Computed values

DD-r2SCAN run on monoclinic zirconium oxide (P2₁/c), N_O center, on O bonded to 3 Zr at 2.09 Å on average, magnetization 0 μB per cell at charge +1 and 1 μB per cell at charge 0 (remark: one charge is never the lowest (negative U); a lower electronic state was found; one vibration describes it poorly; such values missed their lab check) finished: Huang–Rhys S of the final charge state +1 after a vertical transition at the geometry of charge state 0 = 31, effective harmonic phonon energy of the q = +1 potential energy curve in the +1/0 configuration coordinate diagram = 77 meV, effective harmonic phonon energy of the q = 0 potential energy curve in the +1/0 configuration coordinate diagram = 39 meV